formula  case  functional  remark  thermochemical threshold energy at 0 K [eV]
gas-phase dissociative ionization e⁻ + Ru(allyl)Cl(CO)3 → Ru(allyl)Cl(CO)2⁺ + CO + 2 e⁻  -  ωB97M-V//ωB97X-D3(BJ)  not checked against measurements  9.63
gas-phase EI fragmentation pathway LaCl3 + e⁻ → LaCl2 + Cl⁺ + 2e⁻  -  ωB97M-V//ωB97X-D3(BJ)  not checked against measurements  18.38
the gas-phase dissociative ionization e⁻ + GaF2Cl → GaF2⁺ + Cl + 2 e⁻  -  ωB97M-V//ωB97X-D3(BJ)  not checked against measurements  13.35
the gas-phase ion-pair formation e⁻ + SiH2(C2H4) → SiH(C2H4)⁺ (rearranged) + H⁻ + e⁻  -  B2GP-PLYP-D3(BJ)//ωB97X-D3(BJ)  not checked against measurements  10.06
gas-phase dissociative ionization e⁻ + TiCpMe → TiMe + Cp⁺ + 2 e⁻  -  B2GP-PLYP-D3(BJ)//ωB97X-D3(BJ)  not checked against measurements  12.63
the gas-phase dissociative ionization e⁻ + B(CF3) → B + CF3⁺ + 2 e⁻  -  CCSD(T)//ωB97X-D3(BJ)  not checked against measurements  12.41
gas-phase dissociative ionization e⁻ + AlMe2(OAc) → AlMe2 + OAc⁺ (rearranged) + 2 e⁻  -  PBE0-D3(BJ)//ωB97X-D3(BJ)  not checked against measurements  13.59
gas-phase ion-pair formation e⁻ + SiHEt3 → SiEt3⁺ + H⁻ + e⁻  -  PBE0-D3(BJ)//ωB97X-D3(BJ)  not checked against measurements  9.21
the gas-phase dissociative electron attachment e⁻ + Al(C5Me5)Me2 → AlMe2 + C5Me5⁻  -  B2GP-PLYP-D3(BJ)//ωB97X-D3(BJ)  not checked against measurements  1.97
gas-phase dissociative ionization e⁻ + Ir(hfac)(C2H4) → Ir(hfac)⁺ + C2H4 + 2 e⁻  hfac: hexafluoroacetylacetonato  B2GP-PLYP-D3(BJ)//ωB97X-D3(BJ)  not checked against measurements  10.63
gas-phase dissociative electron attachment e⁻ + In(OiPr) → In + OiPr⁻  -  PBE0-D3(BJ)//ωB97X-D3(BJ)  not checked against measurements  1.70
gas-phase dissociative ionization e⁻ + Si(iBu)Cl2 → SiCl2⁺ + iBu + 2 e⁻  -  B2GP-PLYP-D3(BJ)//ωB97X-D3(BJ)  not checked against measurements  11.48